DFT results

With PBE, we obtain for P substituting for Te in MgZnTe2 (space group P-4m2) (1 in 16) a cell length a of 4.437 Å, a c lattice constant of 6.352 Å, an average distance from the dopant site to its 4 nearest neighbors of 2.423 Å and a volume change per atom of -2.184 %.
With PBE, we obtain for chromium at the iron position (next to 4 Fe and 8 Ni) in intermetallic MnFe₃Ni₄ (space group I4/mmm, no. 139) (16.7% Cr) (remark: doubtful) a DOS within ~0.4 eV of E_F of 0.968 states/eV per atom, a spin polarization around the Fermi energy of -18.14 %, a total spin moment per cell of 19.15 μB and a maximum local spin moment of 2.852 μB.
Calculations on Ti₃W₃Al₂C₄ (titanium tungsten aluminum carbide) (space group P3̄m1, no. 164) with PET-OMat-S (machine-learned potential) yield an E_form of -0.39 eV per atom.
With r2SCAN+D3(BJ), we obtain for a nanosheet of 1T-tantalum disulphide (1 layer) a DOS within ~0.2 eV of E_F of 0.514 states/eV per atom.
With r2SCAN, we obtain for ZrSiGeO₆ (space group P2, no. 3) (remark: doubtful: it includes the strain energy of another functional's geometry) an energy of mixing ΔE_mix (reference states: ZrSi₂O₆ and ZrGe₂O₆, both in space group C222) of 4.456 meV per atom.
Calculations on Ga₆P₅N (space group P31m, no. 157) with PBE (remark: doubtful) yield a total (electronic + ionic) dielectric constant of 13.3.
With LDA, we obtain for the Si₂CGe (112̄0) surface (space group P3m1, no. 156) (6.9 Å film) an ionisation energy of 4.46 eV.
With PBE, we obtain for a (112̄0) slab of SrAl₂Si₂ (strontium aluminum silicide) (space group P3̄m1, no. 164) (4.2 Å film) a theoretical band gap of 0.73 eV.
With PBEsol, we obtain for Sc₃Ga₂N₅ (scandium gallium nitride) (space group C2/m, no. 12) an incompressibility of 212 GPa.
Calculations on a neutral vacancy on the copper sublattice in intermetallic CuAl₃ (space group C2/m, no. 12) (48-atom cell, Cu-rich) with PBEsol yield a formation enthalpy of 0.93 eV.
Calculations on a sheet of PtS2 (space group P-3m1) (1 layer) with PET-OMat-S+D3(BJ) (machine-learned potential) yield a cleavage energy of 0.60 J m⁻².
With r2SCAN+D3(BJ)-ATM, we obtain for a neutral vacancy on the gallium sublattice (site 3 of 4) in a sheet of In₂Ga₄SeS₅ (36-atom cell, from the pure elements) a formation enthalpy of 3.04 eV.